{"formula": "monoclinic GaCrO4", "sg": "C2/m, monoclinic", "xc": "DFT-r2SCAN", "volumetric mass density [g cm⁻³]": 4.35, "decomposition energy (negative if stable) [meV per atom]": 71, "atomisation energy per atom [eV atom⁻¹]": 4.86}
{"formula": "monoclinic Ca3HfSi2O9", "sg": "P21/c, monoclinic", "xc": "DFT-r2SCAN", "volumetric mass density [g cm⁻³]": 4.26, "decomposition energy (negative if stable) [meV per atom]": -9, "atomisation energy per atom [eV atom⁻¹]": 6.58}
{"formula": "tetragonal BaIn2GeN4", "sg": "I-42m, tetragonal", "xc": "r2SCAN+rVV10", "volumetric mass density [g cm⁻³]": 6.75, "decomposition energy (negative if stable) [meV per atom]": 118, "atomisation energy per atom [eV atom⁻¹]": 4.18}
{"formula": "YbAl3", "sg": "P63/mmc", "xc": "DFT-r2SCAN", "volumetric mass density [g cm⁻³]": 5.64, "decomposition energy (negative if stable) [meV per atom]": 9, "atomisation energy per atom [eV atom⁻¹]": 3.58, "total DOS at the Fermi energy [per eV per atom]": 0.47, "observed": "YbAl3 (Pm-3m): density 5.683 g/cm³ (X-ray density)"}
{"formula": "tetragonal KAg2Se2", "sg": "P4/mmm, tetragonal", "case": "no spin", "xc": "DFT-r2SCAN", "volumetric mass density [g cm⁻³]": 5.47, "total DOS at the Fermi energy [per eV per atom]": 0.273}
{"formula": "orthorhombic ZrRu3Al2", "sg": "Cmmm, orthorhombic", "xc": "DFT-r2SCAN", "volumetric mass density [g cm⁻³]": 8.48, "decomposition energy (negative if stable) [meV per atom]": 13, "atomisation energy per atom [eV atom⁻¹]": 6.01, "total DOS at the Fermi energy [per eV per atom]": 0.55}
{"formula": "orthorhombic CuGaTe2", "sg": "Pna21, orthorhombic", "xc": "r2SCAN+rVV10", "volumetric mass density [g cm⁻³]": 6.00, "decomposition energy (negative if stable) [meV per atom]": 10, "atomisation energy per atom [eV atom⁻¹]": 3.35, "observed": "CuGaTe2 (I-42d): cohesive energy 3.239 eV per atom (heat of atomization); CuGaTe2 (chalcopyrite, I-42d): density 5.99 g/cm³"}
{"formula": "Al3SbTe3", "sg": "C2221", "xc": "r2SCAN+rVV10", "volumetric mass density [g cm⁻³]": 4.48, "decomposition energy (negative if stable) [meV per atom]": 2, "atomisation energy per atom [eV atom⁻¹]": 3.52}
{"formula": "monoclinic Ca4SiTe2", "sg": "Cc, monoclinic", "xc": "DFT-r2SCAN", "volumetric mass density [g cm⁻³]": 3.60, "decomposition energy (negative if stable) [meV per atom]": 56, "atomisation energy per atom [eV atom⁻¹]": 3.78}
{"formula": "tetragonal Y2HfTa2Ge4", "sg": "P41, tetragonal", "xc": "DFT-r2SCAN", "volumetric mass density [g cm⁻³]": 9.71, "decomposition energy (negative if stable) [meV per atom]": -4, "atomisation energy per atom [eV atom⁻¹]": 5.89, "total DOS at the Fermi energy [per eV per atom]": 0.49}
{"formula": "ThNiRhAl2", "sg": "P4/nmm", "xc": "DFT (LDA)", "volumetric mass density [g cm⁻³]": 8.85, "decomposition energy (negative if stable) [meV per atom]": 58, "total DOS at the Fermi energy [per eV per atom]": 0.67}
{"formula": "tetragonal Hf5Te2", "sg": "I4/mmm, tetragonal", "xc": "r2SCAN+rVV10", "volumetric mass density [g cm⁻³]": 11.30, "decomposition energy (negative if stable) [meV per atom]": 28, "atomisation energy per atom [eV atom⁻¹]": 5.97, "total DOS at the Fermi energy [per eV per atom]": 0.45}